α-Al₂O₃ (R-3c, No. 167), nearest-neighbor Zn_{Al}–V_{O} pair, charge +2, spin 1/2, about C1 symmetry, nucleus: Zn with 5 O at 1.90 to 2.01 Å, part of the defect, 2.0 Å from the atom with the most spin by HSE06 hybrid DFT (remark: the isotropic part lacks core polarization) → ⁶⁷Zn A-tensor principal value closest to zero -87.3 MHz, zinc-67 hyperfine interaction along the principal axis of intermediate coupling strength -90.9 MHz, ⁶⁷Zn principal hyperfine coupling constant (largest in magnitude) -147 MHz
wurtzite GaN, nearest-neighbor Fe_{Ga}–Zn_{Ga} pair, charge -1, spin 5/2, about Cs symmetry, nucleus: Zn with 4 N at 2.02 to 2.03 Å, part of the defect, 3.17 Å from the atom with the most spin by HSE06 hybrid DFT (remark: the isotropic part lacks core polarization) → ⁶⁷Zn A-tensor principal value closest to zero 0.37 MHz, zinc-67 hyperfine interaction along the principal axis of intermediate coupling strength 0.73 MHz, ⁶⁷Zn principal hyperfine coupling constant (largest in magnitude) 1.55 MHz
wurtzite ZnO (P6₃mc, No. 186), Nᵢ, charge 0, spin 1/2, about Cs symmetry, nucleus: Zn with 4 O at 1.93 to 1.97 Å, 2.69 Å from the atom with the most spin, mean of 2 alike by HSE06 hybrid DFT (remark: the isotropic part lacks core polarization) → ⁶⁷Zn A-tensor principal value closest to zero 8.93 MHz, zinc-67 hyperfine interaction along the principal axis of intermediate coupling strength 9.35 MHz, ⁶⁷Zn principal hyperfine coupling constant (largest in magnitude) 15.5 MHz
indium gallium zinc oxide InGaZnO₄ (P2/m, No. 10), nearest-neighbor Li_{Zn}–W_{In} pair, Ga and Zn ordered in rows, charge 0, spin 1, on the In site with 6 O at a mean 2.19 Å, about C1 symmetry, nucleus: Zn with 4 O at 1.96 to 2.03 Å, 3.55 Å from the atom with the most spin by HSE06 hybrid DFT (remark: sensitive to the k-mesh; the isotropic part lacks core polarization) → ⁶⁷Zn A-tensor principal value closest to zero 2.87 MHz, zinc-67 hyperfine interaction along the principal axis of intermediate coupling strength 2.92 MHz, ⁶⁷Zn principal hyperfine coupling constant (largest in magnitude) 3.44 MHz
rutile SnO₂ (P4₂/mnm, No. 136), nearest-neighbor Zn_{Sn}–Zn_{Sn} pair, charge -3, spin 1/2, about Cs symmetry, nucleus: Zn with 6 O at 2.01 to 2.15 Å, part of the defect, 2.15 Å from the atom with the most spin by HSE06 hybrid DFT (remark: the isotropic part lacks core polarization) → ⁶⁷Zn A-tensor principal value closest to zero -7.92 MHz, zinc-67 hyperfine interaction along the principal axis of intermediate coupling strength -8.07 MHz, ⁶⁷Zn principal hyperfine coupling constant (largest in magnitude) -9.30 MHz